We ran HSE06 on tetragonal Hf0.5Zr0.5O2:Mg,Ta (P42/nmc, 6.25% Mg and 12.5% Ta relative to all cations) (unstressed, disorder represented by a single Hf13Zr13Ta4Mg2O64 quasirandom cell) (remark: not checked against measurements; the tetragonal cell is distorted, and is tetragonal only on average) and found that its minimum pseudocubic lattice parameter is 5.043 Å, its median of the three pseudocubic lattice parameters is 5.062 Å and its longest cell edge in the pseudocubic setting is 5.200 Å.
We ran PBEsol on polar orthorhombic (Pca21) HfO2 with Gd on 6.25% of the cation sites and compensating vacancies on 1.56% of the O sites (clamped to the polar phase's (001) plane at +2% biaxial strain, in its own lowest orientation, one quasi-random Hf30Gd2O63 cell) (remark: not checked against measurements) and found that its minimum pseudocubic lattice parameter is 4.979 Å, its median of the three pseudocubic lattice parameters is 5.137 Å and its longest cell edge in the pseudocubic setting is 5.352 Å.